1. bare Mo(110), reaction Hf(MeCp)2Me(OMe) → Hf(MeCp)2Me* + OMe* (Hf(MeCp)2Me(OMe) = methoxo(methyl)bis(methylcyclopentadienyl)hafnium), 1.12 nm² cell, gas at 10 Pa: transition-state theory on optB88-vdW//r2SCAN+rVV10 (remark: r2SCAN+rVV10 missed its lab check on sticking probabilities; a higher saddle may lie on the way; crowded by its periodic images; other bonds change too; the adsorbed molecule has a nearly broken bond; the product can fall back, so it assumes a further step that takes 1 s) log10(net TOF / s⁻¹) at 150 °C, without competing reactions 2.8, log10(net TOF / s⁻¹) at 250 °C, without competing reactions 2.5, log10(net TOF / s⁻¹) at 350 °C, without competing reactions 2.3, log10(net TOF / s⁻¹) at 450 °C, without competing reactions 1.9
2. hydrolysis of Si(OH)2F–OSi(OH)3 (a cluster mimicking SiO2) at the Si–O bond promoted by HF(aq), 3 added explicit waters, c(etchant) = 1 mol/L, along the associative path: r2SCAN-D4/SMD//B3LYP-D4 (remark: this method missed its lab check) Gibbs free energy of the reactant complex relative to the separated reactants at 25 °C 1.1 kJ/mol, ΔG(INT) vs. separated reactants (adduct, 25 °C) 36.2 kJ/mol, Gibbs energy change from the separated reactants to transition state 2 (Si–O bond scission accompanied by 3 hydrogen transfers) at 25 °C 65.9 kJ/mol, Gibbs energy ΔG of the post-reactive complex relative to the reactants at infinite separation (25 °C) 14.5 kJ/mol
3. product complex of the gas-phase reaction HfCp2Cl2 + Si(OH)2(OSiH3)2 → Hf(OSi(OH)(OSiH3)2)CpCl2 + CpH, singlet; second reactant: a molecular model of a geminal silanol; surface modeled: silica: PW6B95-D3(BJ)//ωB97X-D3(BJ) (remark: not checked against measurements) H − H(separated reactants) at 298 K -51.3 kJ/mol
4. Si(100)-(2×1), with one F on each dimer atom, etch step (*Si)2(*SiF)SiF + H2O(g) → (*Si)2(*SiF)Si(OH) + HF(g) (H2O replacing F), 1.18 nm² cell: r2SCAN+rVV10 zero-point contribution to the activation barrier measured from the adsorbed reactant -0.06 eV, ZPE(TS) − ZPE(separated reactants) 0.02 eV, ΔZPE for reactant adsorption 0.07 eV, ZPE contribution to the overall reaction energy (reactants and products both separated) -0.03 eV
5. LaNi2Si (space group R-3m): r2SCAN + Boltzmann transport (remark: this method missed its lab check) ρ_ph along the a axis at 673 K 30.3 uOhm cm, c-axis phonon-limited resistivity at 673 K 115 uOhm cm, direction-averaged phonon-limited resistivity at 673 K 40.2 uOhm cm
6. gas-phase dissociation AlCl(NEtMe)⁺ (rearranged) → Al(NEtMe) + Cl⁺: ωB97M-V//ωB97X-D3(BJ) (remark: not checked against measurements) 0 K dissociation energy 9.72 eV
7. chromium–iridium neutral-atom pair in isolation, energetically lowest electronic state obtained: scalar-relativistic r2SCAN E_HOMO at R = 1.3 Å -3.61 eV, E_HOMO at R = 1.4 Å -3.73 eV, E_HOMO at R = 1.5 Å -3.85 eV, E_HOMO at R = 1.6 Å -3.97 eV, E_HOMO at R = 1.8 Å -4.13 eV, E_HOMO at R = 2 Å -4.18 eV
8. Si-substituted Pca2₁ ZrO2, 6.25% of cation sites, uniform switching with polar-spacer interchange, (001) film, ε_biax = -2%, one quasirandom Zr30Si2O64 cell: GGA-PBEsol (remark: not checked against measurements) polarization switching barrier 9.3 meV per formula unit, energy difference between the reversed and initial states at fixed dopant positions 4.5 meV per formula unit, ferroelectric polarization P_s along c, half of the total reversal 2P_s 41.6 μC/cm2
9. single sodium atom adsorbed on a suspended InSe monolayer: HSE06 hybrid DFT (remark: depends on the cell's size; the carrier is lower when delocalised; such values missed their lab check) (−1/0) level relative to the valence band maximum 2.76 eV, (−1/0) level's depth below the conduction band minimum -0.50 eV, vacuum-referenced (0/-1) charge transition level -3.67 eV
10. bixbyite indium oxide, Sb_In, charge +2, on the In site with 6 O at 2.18 Å, atom: O with 1 Sb at 2.01 Å and 3 In at 2.22 to 2.33 Å, 2.0 Å from the defect: r2SCAN ΔSCF (remark: such values missed their lab check) O 1s core-level shift relative to the perfect crystal 1.38 eV, O 1s initial-state CLS vs. defect-free bulk 1.35 eV, core-hole screening component of the oxygen 1s XPS chemical shift vs. the defect-free crystal 0.03 eV
11. amorphous InGaZnO4, O atom (bonded to 2 In and 1 Ga; 3.48 Å from the defect) at an O vacancy holding one H (charge -1; as H on metal; the missing O was bonded to 2 Ga and 1 Zn; nearest metals In at 2.0 Å, In at 2.1 Å, In at 2.4 Å, Ga at 2.8 Å and Ga at 3.5 Å): r2SCAN meta-GGA (remark: such values missed their lab check; a learned potential made the glass; it may ionize in a larger cell; metals trap two of the electrons, and in HSE06 such forms are almost never as stable as charge +1) ¹⁷O QCC (C_Q) 4.98 MHz, quadrupolar asymmetry parameter η_Q 0.10
12. one Cu atom on free-standing graphene with a six-atom hole (one ring) whose 6 rim atoms each carry one F, where it lands: r2SCAN+rVV10 Bader partial charge of copper 0.22 e, Hirshfeld-partitioned spin magnetization on Cu 0.64 μB, total spin magnetic moment 1 μB, nearest-neighbour Cu–C distance 2.00 Å
13. the gas-phase reaction SnMe2(NMe2)2 → SnMe2(NMe2) + NMe2: a collision-limit estimate on ωB97M-V//PBE0-D3(BJ) (remark: not checked against measurements) log10 of an upper bound on the high-pressure rate constant in s⁻¹ at 200 °C -8.0, log10 of an upper bound on the high-pressure rate constant in s⁻¹ at 300 °C -3.2, log10 of an upper bound on the high-pressure rate constant in s⁻¹ at 400 °C 0.2
14. clean (111) facet of Pt, reaction MoCl5 → MoCl4* + Cl* at a full inhibitor layer of acetylacetone (enol) (bound by Hacac → C5H7O2* + ½ H2; 2.4 per nm²), less one molecule per cell,, surface cell area 1.67 nm², p = 10 Pa: transition-state theory on optB88-vdW//r2SCAN+rVV10 (remark: not checked against measurements; with estimated vibrations) log10(k_rev/s⁻¹) at 400 °C 10.7
15. Ru(CO)5* → Ru(CO)4* + CO* on Ru(0001): harmonic transition-state theory on rev-vdW-DF2 (remark: this method missed its lab check on barriers; it probably has a faster way to split; a reactant or product has no intact minimum) log10 of the reverse reaction rate per site in s⁻¹ at unit coverages and 300 °C 10.1
16. Rh surface vacancy at the fcc Rh (110) surface, ideal unreconstructed surface, larger cell, N_sites = 160: RPBE (remark: not checked against measurements) ΔE_f (bulk reference) 0.48 eV